GaFe$_{3}$C (R$\bar{3}$m, no. 166) / r²SCAN / max. atomic-sphere spin moment m$_{s}$ 2.29 Bohr magnetons
AgErBaS$_{3}$ (C2/m, no. 12) / HSE06 (remark: 4f levels left out) / computed energy band gap 1.86 eV
Rb2NiS2 (Immm) / r2SCAN+rVV10 / E(VB) − E(VB−1) 0.69 eV
Co$_{3}$MnSb$_{12}$ (R$\bar{3}$, no. 148) / r²SCAN / Mn 3d contribution to N(E$_{F}$) in states per eV per Mn atom 0.74 / Co 3d contribution to N(E$_{F}$) in states per eV per Co atom 0.22 / Sb 5s contribution to N(E$_{F}$) in states per eV per Sb atom 0.021 / Sb 5p contribution to N(E$_{F}$) in states per eV per Sb atom 0.089
VCr$_{2}$S$_{4}$ (Cm, no. 8) / r²SCAN / per-atom electron population of the occupied Cr(3d) states 4.8 / Cr 3d-band center vs. VBM (occupied states) -2.98 eV / per-atom electron population of the occupied V(3d) states 3.8 / V 3d-band center vs. VBM (occupied states) -1.58 eV / per-atom electron population of the occupied S(3p) states 4.7 / S 3p-band center vs. VBM (occupied states) -4.01 eV
Mn$_{2}$As (P4/nmm, no. 129) / r²SCAN / plasma frequency ω$_{p}$ 2.96 eV / rms electron group velocity at E$_{F}$ 3.49 ×10⁵ m/s / ρ·λ 20.8 ×10⁻¹⁶ Ω m² / smallest principal plasma frequency 1.63 eV / ħω_p (max) 3.43 eV / resistivity scaling figure of merit ρλ for the best axis 16.1 ×10⁻¹⁶ Ω m²
NbLa$_{3}$Sb$_{5}$ (P6$_{3}$/mcm, no. 193) / r2SCAN+rVV10 / interband contribution to ε$_{2}$ at 3 eV 17 / interband contribution to ε$_{2}$ at 5 eV 10
UPbNa$_{2}$S$_{4}$ (P2/m, no. 10) / r²SCAN / magnitude of the U spin magnetic moment with spin-orbit coupling 1.81 Bohr magnetons
HfGa$_{5}$Y$_{3}$O$_{14}$ (P321, no. 150) / HSE06 / computed smallest direct band-gap energy E$_{g}$,dir 5.51 eV / computed band gap including spin-orbit coupling 5.50 eV / computed minimum direct band gap with spin-orbit coupling 5.51 eV
Ca2Mg7 (R-3m) / r²SCAN / hyperbolic window width 0.00 eV / mean imaginary part of the interband dielectric function from 800 to 2500 nm 43
GdRh2Si2 (I4/mmm) / r²SCAN / plasma frequency ω$_{p}$ 3.15 eV / rms electron group velocity at E$_{F}$ 5.02 ×10⁵ m/s / ρ·λ 27.1 ×10⁻¹⁶ Ω m² / smallest principal plasma frequency 2.98 eV / ħω_p (max) 3.24 eV / resistivity scaling figure of merit ρλ for the best axis 25.1 ×10⁻¹⁶ Ω m²
In$_{3}$AgY$_{4}$ (P4/mmm, no. 123) / r²SCAN / elastic tensor component C$_{11}$ 91.2 GPa / elastic tensor component C$_{12}$ 44.2 GPa / elastic tensor component C$_{13}$ 55.7 GPa / elastic tensor component C$_{33}$ 87.6 GPa / elastic tensor component C$_{44}$ 45.2 GPa / elastic tensor component C$_{66}$ 44.4 GPa
MgN$_{3}$O$_{9}$ (Cc, no. 9) / r²SCAN / per-atom electron population of the occupied N(2p) states 1.7 / normalized first moment of the occupied N 2p projected density of states about E$_{F}$ -8.02 eV / per-atom electron population of the occupied O(2p) states 4.5 / normalized first moment of the occupied O 2p projected density of states about E$_{F}$ -3.44 eV
RhZnCa$_{2}$O$_{6}$ (C2/m, no. 12) / r²SCAN / distance between the nearest rhodium and oxygen atoms 1.92 angstrom / distance between the nearest zinc and oxygen atoms 2.03 angstrom / distance between the nearest calcium and oxygen atoms 2.30 angstrom
ZnAu$_{2}$Mg$_{3}$Y$_{3}$ (P$\bar{6}$2m, no. 189) / r²SCAN / Y 4d contribution to N(E$_{F}$) in states per eV per Y atom 1.14 / Au 5d contribution to N(E$_{F}$) in states per eV per Au atom 0.058 / Zn 3d contribution to N(E$_{F}$) in states per eV per Zn atom 0.007
BaNb$_{2}$O$_{11}$P$_{2}$ (R$\bar{3}$m, no. 166) / r²SCAN / pressure coefficient of the band gap dE_g/dP 10.2 meV/GPa / computed volumetric deformation potential of the energy gap -0.81 eV / computed V(∂E$_{g}$^dir/∂V) -0.81 eV / bulk modulus (K) 79.7 GPa